Calculated properties

With GGA-PBEsol, we obtain for IrCo₅ [C2/m] (uniaxially strained by +1% along [100]) a density of electronic states g(E) within roughly 0.2 eV on either side of the Fermi level of 1.365 states/eV per atom, a near-E_F spin polarization of -38.54 %, a largest single-site spin moment (m_max) of 1.759 Bohr magnetons, an elastic strain energy of 1.160 meV atom⁻¹ and a uniaxial stress (tension positive) of 3.619 GPa. With GGA-PBE, we obtain for WC-type tantalum(IV) carbide (remark: without LO-TO splitting) a highest-frequency Γ mode without LO–TO splitting of 496 cm-1. Experimentally, MnF2 (P42/mnm) has a band gap of 9.0 eV (rutile). Calculations on rutile MnF2 [P42/mnm] with HSE03 yield a calculated bandgap energy of 4.6 eV. Calculations on Y₂InN₃ [P3̄m1] (at a pressure of 5 GPa) with HSE06+D3(BJ)-ATM yield a calculated E_g^dir of 3.034 eV. Calculations on Cd₂MgZnTe₄ [P222₁] with PBE+D3 yield a calculated E_g^dir of 1.290 eV. With PBE+U, we obtain for La₂CoRuO₆ [P2₁/c] a volume per atom of 13 Å³ per atom. With GGA-PBEsol, we obtain for monoclinic InGaO₃ [C2/m] (+1.5% isotropic strain within the (010) plane) an elastic strain energy of 4.014 meV atom⁻¹ and a mean in-plane stress (negative in compression) of 3.728 GPa. With GGA-PBE, we obtain for Sn₃TeSe₃S₂ [R3] an electron effective mass of 0.29 m_e.